Computed values

When PSeBr in R3m is calculated with PET-OMat-S+D3(BJ) (machine-learned potential), the B_0 is 24 GPa.

When CuRu4Ti3 in Pmmm is calculated with DFT (PBEsol), the B_0 is 234 GPa.

We ran PET-OMat-S (machine-learned potential) on AlAuHf in P-6m2 and found that its B_0 is 127 GPa.

When LiLuTe2 in R-3m is calculated with DFT (PBEsol), the B_0 is 37 GPa.

When Al2Mo3Nb2Ta in C2 is calculated with DFT (PBEsol), the B_0 is 206 GPa.

When K3F2Cl in P-3m1 is calculated with PET-MAD-S 1.6 (machine-learned potential), the B_0 is 28 GPa.

We ran PET-OMat-S (machine-learned potential) on Ti4SiC2As in P-6m2 and found that its B_0 is 164 GPa.

We ran SevenNet-l3i5 (machine-learned potential) on PbHf2Ba3O9 in P-3m1 and found that its B_0 is 141 GPa.